r²SCAN gives MoZr2N2 [P4/nmm] an energy above competing phases of 2 meV/atom and a states at Fermi level of 0.22 per eV per atom. r²SCAN+rVV10 gives monoclinic GaAlO3 [C2/m] an energy above competing phases of 31 meV/atom. r²SCAN gives nickel polonide [P63/mmc] (remark: with spin-orbit coupling) an energy above competing phases of 170 meV/atom. r²SCAN+rVV10 gives Cu2RbSb2 [C2/m] (remark: with spin-orbit coupling) an energy above competing phases of 31 meV/atom. r²SCAN+rVV10 predicts that MoHg7Ag8Sb8Se16 [P1] (remark: with spin-orbit coupling) has an energy above competing phases of 167 meV/atom. r²SCAN predicts that ZnPt6Sb [Fm-3m] (remark: with spin-orbit coupling) has an energy above competing phases of 41 meV/atom. r²SCAN gives SnZnCu2Te3Se [Cm] (remark: with spin-orbit coupling) an energy above competing phases of 41 meV/atom. HSE predicts that BiScO4 [P2/c] (remark: with spin-orbit coupling) has an energy above competing phases of 64 meV/atom. r²SCAN+rVV10 gives beta-germanium telluride (remark: with spin-orbit coupling) an energy above competing phases of 53 meV/atom. r²SCAN+rVV10 predicts that ScBiS3 [P21/m] (remark: with spin-orbit coupling) has an energy above competing phases of 53 meV/atom. r²SCAN gives GaTi2Sb3 [P-4m2] (remark: with spin-orbit coupling) an energy above competing phases of 41 meV/atom. r²SCAN gives Cu2ZnGeTe3S [Cm] (remark: with spin-orbit coupling) an energy above competing phases of 62 meV/atom.